Simulation summary

1. MnFe3N4 [#115], (100) face: r2SCAN surface energy 1.6 J/m2
2. InP3N6 [I-42d], (103) surface: r2SCAN surface energy 1.9 J/m2
3. TiMoN2 [#194], (20-21) face: r2SCAN surface energy 1.8 J/m2
4. Na3Be2ZnP3 [#63], (112) face: r2SCAN surface energy 0.8 J/m2